PBEsol gives Cd2Sn2As3P (C2) a computed band gap of 0.00 eV.